adsorbed magnesium cluster of 6 atoms on single-layer WSe₂, putative global minimum, unreacted with the surface by rev-vdW-DF2 (remark: the same calculation in r2SCAN+rVV10 missed its lab check; rests on an intact structure that is metastable against reacting with the surface) → energy released per atom when isolated adatoms aggregate into the cluster (positive if exothermic) 0.33 eV, energy required to detach a single atom from the cluster onto the bare surface as an isolated adatom 0.49 eV, formation energy per atom with respect to bulk metal 0.78 eV, cohesive energy per atom of the adsorbed cluster, including its bonding to the surface, vs. free atoms (positive = bound) 0.59 eV, energy required to break up into separate 4- and 2-atom clusters on the surface 0.77 eV, energy required to break up into separate 3- and 3-atom clusters on the surface 0.61 eV
Cu₂O(100) surface bearing 5.6 bridging OH groups per nm², representing the native oxide of copper, tricarbonyl(trimethylenemethane)ruthenium adsorbed on a full inhibitor layer of bis(dimethylamino)dimethylsilane (bound by SiMe2(NMe2)2 + H* → SiC4H12N* + C2H7N; 1.4 per nm²), simulation cell cross-section 1.43 nm² by rev-vdW-DF2//r2SCAN+rVV10 (remark: not checked against measurements) → energy change on adsorption of the intact molecule (negative if bound) -0.50 eV
a-SiO₂ with a surface OH coverage of 4.1 per nm², MoO2Cl2 adsorbed on a full inhibitor layer of ethanol (bound by EtOH + OH* → C2H5O* + H2O; 3.4 per nm²), less one molecule per cell,, simulation cell cross-section 1.45 nm² by optB88-vdW//r2SCAN+rVV10 (remark: not checked against measurements; one patch of a glass that a learned potential made; the slab has a lower form) → energy change on adsorption of the intact molecule (negative if bound) -0.73 eV
reaction cyclo[CH2CH2CHCHCH]* → CpH* + H* on Si-terminated HfSi(210) (axes b < c < a) by harmonic transition-state theory on r2SCAN+rVV10//rev-vdW-DF2 (remark: the same calculation in rev-vdW-DF2 missed its lab check on barriers) → log₁₀ of the forward rate constant kf (s⁻¹) at 200 °C 6.7, log₁₀ of the forward rate constant kf (s⁻¹) at 300 °C 7.8, log₁₀ of the forward rate constant kf (s⁻¹) at 400 °C 8.6, log10 kb (s⁻¹ per site, unit coverages) at 300 °C 7.7
O_i at the fcc Ir asymmetric Σ75 (3 -4 0)/(2 -11 10) GB (52.2° misorientation), stability rank 42 (of 132 sites, from the most stable down) by ML interatomic potential, 0.9 solute atoms per nm² of area by LAK + Landauer transport (remark: the same calculation in r2SCAN missed its lab check on pure metals' clean boundaries) → solute-induced increase in specific grain boundary resistance 0.051 fΩ m², RA 0.666 fΩ m², mean reflection coefficient for electrons arriving from the (3 -4 0) grain 57.4 %, mean reflection coefficient for electrons arriving from the (2 -11 10) grain 56.7 %, conductance per area from the Landauer formula 0.8554 ×10¹⁵ S/m²
unsupported (-101) nanosheet comprising 8 cationic layers of m-HfO₂ (P21/c), after in-plane lattice relaxation, areas referred to the as-cut slab, bare surfaces by one-shot HSE06 on r2SCAN+rVV10 orbitals and geometries (remark: not checked against measurements; the k-mesh can miss a band edge) → mean electron affinity χ of the two faces, referenced to the bulk conduction band minimum 2.10 eV
SiBrN(CH₃)₂ adsorbed on the (10-12) facet of NbSi₂ with Si as the terminating layer by rev-vdW-DF2 → closest N(ads)–Si(surf) contact 1.95 angstrom, d_min(Si_ads-Si_surf) 2.50 angstrom, closest Si(ads)–Nb(surf) contact 2.62 angstrom, internal C-N bond length of the adsorbate 1.48 angstrom, internal N-Si bond length of the adsorbate 1.93 angstrom, internal Si-Br bond length of the adsorbate 2.31 angstrom
clean Cu(100) single-crystal surface, ordered monolayer of the alkyne C14H26 (R-C≡CH → RCC* + ½ H2, R = dodecyl) by r2SCAN+rVV10 on rev-vdW-DF2 geometries (remark: not checked against measurements; a small difference, which magnifies errors) → reaction energy ΔEr per molecule inserted into the monolayer (from 3.94 to 4.51 molecules/nm², negative if downhill) -1.6 eV, reaction energy ΔEr per molecule inserted into the monolayer (from 4.51 to 5.26 molecules/nm², negative if downhill) -2.1 eV
dissociation of adsorbed Si₃H₈ into adsorbed SiH₃SiH₂ and SiH₃ on the Si-terminated (112) surface of tetragonal MoSi₂ by optB88-vdW//rev-vdW-DF2 (remark: the same calculation in rev-vdW-DF2 missed its lab check) → activation barrier relative to the adsorbed reactant 0.63 eV, transition-state energy relative to the gas-phase reactant -0.01 eV
clean (100)-oriented TiN surface, reaction MoF6 → MoF5* + F* at a full inhibitor layer of bis(dimethylamino)dimethylsilane (bound by SiMe2(NMe2)2 → SiC4H12N* + C2H6N*; 1.1 per nm²), simulation cell cross-section 1.78 nm² by rev-vdW-DF2//r2SCAN+rVV10 (remark: not checked against measurements; from a constrained structure, not a true saddle; its electronic state is in doubt) → saddle-point energy relative to the isolated reactants -3.54 eV, ΔE‡ (from the adsorbed state) 0.57 eV, ETS(inhibited) − ETS(uninhibited), each at its best site 0.08 eV
O diffusion into the Al/Ir-terminated IrAl(110) surface, 2.0 × 10¹⁴ O atoms/cm², migration from the most favorable site no deeper than 2.15 Å to the most favorable one 2.15–4.3 Å deep by r2SCAN+rVV10 on rescaled rev-vdW-DF2 geometries (remark: not checked against measurements; a whole plane shifted sideways, so it may depend on the slab's size) → overall energy barrier without zero-point correction 0.89 eV
clean (110) facet of Mo, reaction C5H13O2Si* + H2O → C5H14O3Si + H* at a full inhibitor layer of trimethoxy(propyl)silane (bound by Si(nPr)(OMe)3 → SiC5H13O2* + CH2O* + ½ H2; 2.0 per nm²), 1.54 nm² surface unit cell, gas-phase pressure of 10 Pa by transition-state theory on r2SCAN+rVV10 (remark: this method missed its lab check on layers' densities and losses; a higher saddle may lie on the way; a lower path may exist; with estimated vibrations) → log10 of the frequency factor for reaction of the adsorbed molecule in s⁻¹ at 250 °C 13.4, base-10 logarithm of the unimolecular rate constant from the adsorbed state in s⁻¹ at 250 °C -5.4
the reaction chain-C6* → CCCCC* + C* on Al/Rh-terminated RhAl(110), chain-C6: a chain of bare carbon atoms by RPBE//rev-vdW-DF2 (remark: not checked against measurements) → reaction energy relative to isolated adsorbed species, without coadsorbate interactions 1.45 eV
WO(OH)(ads) → WO(ads) + OH(ads) on W(110) by rev-vdW-DF2 → d(W–O) at the transition state for the bond being cleaved 2.95 angstrom, magnitude of the TS imaginary frequency with the slab atoms held fixed 191 cm⁻¹, q_Bader(ads) at the TS -1.08 e, zero-point energy correction to the forward activation energy -0.01 eV
In-doped rutile TiO₂ with 1 In replacing Ti and 1 interstitial Li per 8 formula units, energetically most favorable arrangement found, no external stress, P1 space group, axes of the rutile parent cell with a ≤ b, single-domain fixed-cell response at 0 K by DFT-PBEsol (remark: the same calculation in r2SCAN+rVV10 missed its lab check; functionals disagree on how polar it is; the cell is polar, so this may be a frozen ferroelectric's response; undoped rutile TiO2 comes out much too soft) → minimum eigenvalue of the total (electronic + ionic) dielectric tensor 31.3, middle principal value of the diagonalised static permittivity tensor 89.1, static dielectric constant εs (largest principal component) 121
ruthenium (P6₃/mmc, no. 194), free-standing 1.21 nm diameter [2-1-10] nanowire, periodic cell containing 23 atoms by PBEsol + non-self-consistent spin-orbit coupling on rescaled r2SCAN geometries (remark: functionals differ widely on its moments; its moments gain little, and may vanish with more k-points) → Fermi-level DOS per atom 1.22 states/(eV atom)